First-principles data

compound; symmetry; case; functional; remark; [ρ(B) − ρ(0)]/ρ(0) (orbital, B ⊥ J, mean of three axes, Bλ = 100 T nm) [%]; [ρ(B) − ρ(0)]/ρ(0) (orbital, B ⊥ J, mean of three axes, Bλ = 1000 T nm) [%]; longitudinal orbital MR (three-axis average, field × mean free path = 100 T nm) [%]; longitudinal orbital MR (three-axis average, field × mean free path = 1000 T nm) [%]
CsCl-type LiPd; Pm-3m, No. 221; crystal structure from r2SCAN; PBEsol + Boltzmann transport with a constant mean free path; not checked against measurements; 0.42; 9.2; 0.042; 0.90
Hf2CuGe4; Cmcm, No. 63; structure optimized with r2SCAN, axes chosen so that b > a > c; LAK + Boltzmann transport with a constant mean free path; not checked against measurements; 3.9; 86; 2.0; 25
C15 CaPd2; Fd-3m; r2SCAN structure; PBEsol + Boltzmann transport with a constant mean free path; not checked against measurements; 2.3; 68; 1.5; 34
AuSn2; Pbca, No. 61; r2SCAN-optimized geometry with lattice parameters a < b < c; PBEsol + Boltzmann transport with a constant mean free path; not checked against measurements; 7.1; 130; 3.2; 35
ilmenite AgBiO3; -; crystal structure from r2SCAN; r2SCAN + Boltzmann transport with a constant mean free path; "not checked against measurements; its Fermi surface is small, so slight doping could change this greatly"; 1.0; 46; 0.38; 11
La4B4Cl5; C2/m; r2SCAN structure, axes b < c < a; r2SCAN + SOC + Boltzmann transport with a constant mean free path; not checked against measurements; 1.7; 60; 1.2; 24
LiPt3B; P-62m; r2SCAN structure; PBEsol + Boltzmann transport with a constant mean free path; not checked against measurements; 2.5; 67; 1.2; 27
Zr2Au2In; P4/mbm, No. 127; crystal structure from r2SCAN; PBEsol + Boltzmann transport with a constant mean free path; not checked against measurements; 1.5; 41; 0.68; 13
LuMo6Se8 Chevrel phase; -; crystal structure from r2SCAN; r2SCAN + SOC + Boltzmann transport with a constant mean free path; not checked against measurements; 1.0; 36; 0.64; 25
Nb5Sb4; I4/m; r2SCAN structure; HSE06 + Boltzmann transport with a constant mean free path; not checked against measurements; 3.7; 93; 3.0; 58
Mg2Ni3P; R-3m, No. 166; crystal structure from r2SCAN; LAK + Boltzmann transport with a constant mean free path; not checked against measurements; 1.3; 40; 0.91; 24
Ca3Ni4Ga4; I-43m, No. 217; crystal structure from r2SCAN; LAK + Boltzmann transport with a constant mean free path; not checked against measurements; 2.8; 83; 1.4; 21
Ti2CS MAX phase; -; crystal structure from r2SCAN; LAK + Boltzmann transport with a constant mean free path; not checked against measurements; 4.6; 110; 2.4; 33
Sc2RuIn; P4/mmm; r2SCAN structure; r2SCAN + SOC + Boltzmann transport with a constant mean free path; not checked against measurements; 1.0; 31; 0.15; 2.6
Pd5HgAs; P4/mmm, No. 123; crystal structure from r2SCAN; r2SCAN + SOC + Boltzmann transport with a constant mean free path; not checked against measurements; 1.6; 43; 0.67; 17
L12 ScIn3; -; crystal structure from r2SCAN; PBEsol + Boltzmann transport with a constant mean free path; not checked against measurements; 1.7; 38; 1.3; 22
Cs3Cu8Se6; C2/m, No. 12; structure optimized with r2SCAN, axes chosen so that a > c > b; r2SCAN + SOC + Boltzmann transport with a constant mean free path; not checked against measurements; 1.9; 57; 1.7; 42
fluorite-type NbH2; Fm-3m, No. 225; crystal structure from r2SCAN; r2SCAN + Boltzmann transport with a constant mean free path; not checked against measurements; 0.41; 14; 0.099; 3.5
TiGeSb; P4/nmm, No. 129; crystal structure from r2SCAN; LAK + Boltzmann transport with a constant mean free path; not checked against measurements; 1.1; 37; 0.49; 14
Ti5CuSb3; P6_3/mcm, No. 193; crystal structure from r2SCAN; LAK + Boltzmann transport with a constant mean free path; not checked against measurements; 3.3; 67; 1.3; 20
ZrCuSi2; P4/nmm, No. 129; crystal structure from r2SCAN; HSE06 + Boltzmann transport with a constant mean free path; not checked against measurements; 2.1; 49; 1.1; 17
Sc2RuSi2; C2/m, No. 12; structure optimized with r2SCAN, axes chosen so that a > c > b; HSE06 + Boltzmann transport with a constant mean free path; not checked against measurements; 2.3; 75; 1.2; 28
ScNiGe; Pnma, No. 62; relaxed using the r2SCAN functional, b the shortest axis and c the longest; r2SCAN + SOC + Boltzmann transport with a constant mean free path; not checked against measurements; 2.6; 50; 0.89; 15
Ti6Si2B; P-62m, No. 189; crystal structure from r2SCAN; HSE06 + Boltzmann transport with a constant mean free path; not checked against measurements; 0.38; 21; 0.20; 10
Ba2NiSi3; P-62m, No. 189; crystal structure from r2SCAN; r2SCAN + SOC + Boltzmann transport with a constant mean free path; not checked against measurements; 2.7; 98; 1.1; 29
LuNiSn4; Cmmm, No. 65; geometry optimized at the r²SCAN level, axis convention a < c < b; r2SCAN + SOC + Boltzmann transport with a constant mean free path; not checked against measurements; 5.4; 110; 2.2; 26
BaSi2; P6/mmm; r2SCAN structure; LAK + Boltzmann transport with a constant mean free path; "not checked against measurements; the lattice has imaginary phonons at 295 K in one or more functionals"; 1.2; 46; 0.84; 27
Ta5Ge3; I4/mcm, No. 140; crystal structure from r2SCAN; LAK + Boltzmann transport with a constant mean free path; not checked against measurements; 5.0; 88; 2.5; 37
CaSn3; Pm-3m, No. 221; crystal structure from r2SCAN; r2SCAN + SOC + Boltzmann transport with a constant mean free path; "not checked against measurements; the lattice has imaginary phonons at 295 K in one or more functionals"; 6.9; 130; 2.1; 24
LiIrB; Fddd, No. 70; r2SCAN-optimized geometry with lattice parameters a < b < c; LAK + Boltzmann transport with a constant mean free path; not checked against measurements; 1.3; 54; 0.44; 8.1
BaZn2Si2; I4/mmm, No. 139; crystal structure from r2SCAN; LAK + Boltzmann transport with a constant mean free path; not checked against measurements; 3.6; 71; 2.0; 24
ZrPdGe; Pnma, No. 62; relaxed using the r2SCAN functional, b the shortest axis and c the longest; LAK + Boltzmann transport with a constant mean free path; "not checked against measurements; its Fermi surface is small, so slight doping could change this greatly"; 5.5; 180; 0.90; 15